Computed values

Calculations on the reaction Si2H6* → 2 SiH3* on Ru(10-15) precovered with 5.9 Si per nm² (1.35 nm² cell) with harmonic transition-state theory on RPBE//rev-vdW-DF2 (remark: an adsorbate has partly split; an adsorbed state may be short-lived; it may split as it lands) yield a log10 of the forward rate constant in s⁻¹ (200 °C) of 9.8, a log10 of the forward rate constant in s⁻¹ (300 °C) of 10.2 and a log10 of the forward rate constant in s⁻¹ (400 °C) of 10.6.
Calculations on the reaction Rh(acac)(cod)* → Rh(cod)* + acac* on Rh(111) precovered with 23.5 B per nm² (1.57 nm² cell, acac: acetylacetonate, cod: 1,5-cyclooctadiene) with harmonic transition-state theory on r²SCAN+rVV10//rev-vdW-DF2 (remark: the same calculation in rev-vdW-DF2 missed its lab check on clean surfaces' barriers; the surface itself rearranges; an adsorbed state may be short-lived; the layer has a lower arrangement that the search missed; the barrier may be far too high, as the path may not begin at the reactant's lowest pose; the saddle has no imaginary mode on a rigid slab; the search may have missed a lower arrangement of the layer; DFT didn't follow the whole path; the saddle is mainly another motion than the bond's breaking; the slab's lower magnetic state isn't used; may be too fast, as any rise to the separated fragments isn't counted) yield a log10 of the forward rate constant in s⁻¹ (200 °C) of 7.4, a log10 of the forward rate constant in s⁻¹ (300 °C) of 8.4 and a log10 of the forward rate constant in s⁻¹ (400 °C) of 9.1.
Calculations on Al(CH3)2Cl* + CuI* → Al(CH3)2ClI* + Cu* on Al/Cu-terminated θ-CuAl2(101) with harmonic transition-state theory on optB88-vdW//rev-vdW-DF2 (remark: the same calculation in rev-vdW-DF2 missed its lab check on barriers; only an estimate, as no saddle converged; further bonds break past the saddle) yield a log10 of the forward rate constant in s⁻¹ (200 °C, per site at unit coverages) of 7.1, a log10 of the forward rate constant in s⁻¹ (300 °C, per site at unit coverages) of 7.9, a log10 of the forward rate constant in s⁻¹ (400 °C, per site at unit coverages) of 8.5 and a log10 of the backward rate constant in s⁻¹ (300 °C, per site at unit coverages) of 11.3.
With harmonic transition-state theory on rev-vdW-DF2, we obtain for Ta(CH3)(NH)Cl2* dissociation into Ta(CH3)Cl2* + NH* on the nitrogen-terminated (10-11) surface of ε-TaN (remark: this method missed its lab check on barriers; the saddle has no imaginary mode on a rigid slab; the barrier may be far too high, as the path may not begin at the reactant's lowest pose) a log10 of the forward rate constant in s⁻¹ (200 °C) of 4.7, a log10 of the forward rate constant in s⁻¹ (300 °C) of 6.0, a log10 of the forward rate constant in s⁻¹ (400 °C) of 6.9 and a log10 of the backward rate constant in s⁻¹ (300 °C, per site at unit coverages) of 5.6.